With r2SCAN+rVV10, we obtain for BaAgSb in P63/mmc a mean force-constant self-term for Ba of 57 N/m, a mean force-constant self-term for Ag of 58 N/m and a mean force-constant self-term for Sb of 92 N/m.
Calculations on LaAgSe$_2$ in P2$_1$/c with r2SCAN+rVV10 yield a mean force-constant self-term for Ag of 64 N/m, a mean force-constant self-term for La of 94 N/m and a mean force-constant self-term for Se of 93 N/m.
With r2SCAN, we obtain for Na$_2$Se$_2$O$_7$ in P$\bar{1}$ a mean force-constant self-term for Na of 45 N/m, a mean force-constant self-term for Se of 932 N/m and a mean force-constant self-term for O of 272 N/m.
Calculations on MgCd2Se3 in Imm2 with r2SCAN+rVV10 yield a mean force-constant self-term for Mg of 98 N/m, a mean force-constant self-term for Cd of 90 N/m and a mean force-constant self-term for Se of 117 N/m.
Calculations on arsenopyrite-type RuAsS with r2SCAN yield a mean force-constant self-term for Ru of 331 N/m, a mean force-constant self-term for As of 208 N/m and a mean force-constant self-term for S of 237 N/m.
Calculations on orthorhombic UMoO5 in Pcca with r2SCAN+U yield a mean force-constant self-term for U of 408 N/m, a mean force-constant self-term for Mo of 639 N/m and a mean force-constant self-term for O of 198 N/m.
Calculations on MnZrF$_6$ in R$\bar{3}$ with r2SCAN+U yield a mean force-constant self-term for Mn of 165 N/m, a mean force-constant self-term for Zr of 477 N/m and a mean force-constant self-term for F of 115 N/m.
With r2SCAN, we obtain for monoclinic LaS$_2$ a mean force-constant self-term for La of 119 N/m and a mean force-constant self-term for S of 106 N/m.
Calculations on monoclinic CsDyMo2O8 in P2/c with r2SCAN yield a mean force-constant self-term for Cs of 27 N/m, a mean force-constant self-term for Dy of 211 N/m, a mean force-constant self-term for Mo of 914 N/m and a mean force-constant self-term for O of 254 N/m.
Calculations on PdAs$_2$O$_6$ in P$\bar{3}$1m with r2SCAN yield a mean force-constant self-term for Pd of 172 N/m, a mean force-constant self-term for As of 572 N/m and a mean force-constant self-term for O of 282 N/m.
With r2SCAN+rVV10, we obtain for BiTeI in P3m1 a mean force-constant self-term for Bi of 86 N/m, a mean force-constant self-term for Te of 79 N/m and a mean force-constant self-term for I of 41 N/m.
With r2SCAN+U, we obtain for Rb$_2$MnF$_6$ in P6$_3$mc a mean force-constant self-term for Rb of 37 N/m, a mean force-constant self-term for Mn of 667 N/m and a mean force-constant self-term for F of 138 N/m.